GGA-PBEsol gives CuAu-ordered GaAs$_{0.5}$Sb$_{0.5}$ (#115) (remark: doubtful) an elastic constant C44 of 42.34 GPa, a Poisson's ratio (Hill average) of 0.270, a Vickers hardness (empirical estimate) of 4.849 GPa, a longitudinal speed of sound in a polycrystal of 4.324 km/s, a transverse speed of sound in a polycrystal of 2.426 km/s and an elastic Debye temperature of 272.8 K. Stillinger-Weber (force field) gives HgCd$_2$Zn$_2$S$_5$ (#160) a volume of 22.7 Å³/atom.